Simulation summary

## amorphous In-Ga-Zn-O (In:Ga:Zn = 1:3:6), O atom (bonded to 1 In and 2 Ga; 3.83 Å from the defect) at an O vacancy (charge 0; the missing O was bonded to 1 Ga and 3 Zn; nearest metals Zn at 1.5 Å, Ga at 2.2 Å, Zn at 2.4 Å, Zn at 2.6 Å and Ga at 3.1 Å)
LAK on r2SCAN geometries results
remark: such values missed their lab check; a learned potential made the glass; it may ionize in a larger cell
NQCC C_Q for ¹⁷O: 4.42 MHz

## amorphous In-Ga-Zn oxide (In:Ga:Zn = 2:3:1), O atom (bonded to 1 In, 2 Ga and 1 Zn; 3.90 Å from the defect) at interstitial H (charge -1; as H on metal; nearest metals Zn at 1.7 Å, Zn at 2.0 Å, In at 2.4 Å, In at 2.8 Å and Ga at 3.6 Å)
HSE06 on r2SCAN geometries results
remark: such values missed their lab check; a learned potential made the glass; usually not the lowest form at this charge; includes a lasting rearrangement of the glass
NQCC C_Q for ¹⁷O: 1.50 MHz